Simulation summary

## Fe$_2$ZnS$_4$ (Fd-3m)
PBE results
remark: doubtful
DOS near E$_F$ (about ±0.4 eV): 0.770 states/eV per atom
electron spin polarization in an energy window around E$_F$: -87.33 %

## CCTO (Ti$_4$Cu$_3$CaO$_{12}$), -0.75% biaxial strain in the (111) plane
PBEsol results
DOS near E$_F$ (about ±0.4 eV): 0.167 states/eV per atom
electron spin polarization in an energy window around E$_F$: 2.70 %
largest local magnetic moment (spin contribution): 0.535 μB
elastic strain energy: 1.479 meV/atom
mean in-plane stress σ$_∥$ (positive = tensile): -2.841 GPa
measured: unstrained Ti4Cu3CaO12 (perovskite-like, Im-3): ordered moment = 1 μB (powder, for Cu, neutron diffraction)